First-principles data

Compound  Space group  Functional  Enthalpy of formation [eV atom⁻¹]
tetragonal Ni12Al3Sn  P4/mmm, tetragonal  r²SCAN  -0.34